First-principles data

- USn3 (Pm-3m): r2SCAN meta-GGA Fermi-level DOS including spin-orbit effects 0.76 per eV per atom
- Dy2(SO3)2(SO4)·2H2O (C2/c): r2SCAN shifted to the HSE06 gap (remark: 4f levels left out) direct-transition absorption onset at α = 1 × 10⁴ cm⁻¹ 6.88 eV, calculated absorption onset relative to the band gap 0.07 eV, direct-transition absorption onset at α = 10 × 10⁴ cm⁻¹ 7.01 eV, α_direct at λ = 589 nm 0.00 per μm, η_max of an ideal 0.5 μm thick solar cell (direct transitions only) 0.0 %
- SrAg3Zn (P6_3/mmc): r2SCAN meta-GGA width of the energy range where the principal components of Re ε differ in sign 0.00 eV, mean imaginary dielectric constant ε₂ due to interband transitions at wavelengths of 800 to 2500 nm 36
- LaY2PdPt2Sn3 (Amm2): r2SCAN meta-GGA unscreened free-carrier plasma energy ħω_p 2.87 eV, lowest principal unscreened plasma frequency 2.32 eV, ħω of the lowest plasmon 13.88 eV, plasmonic quality factor −ε1/ε2 at 633 nm 0.03, solar energy absorption of an opaque layer 47 %, VLT (10 nm film) 27 %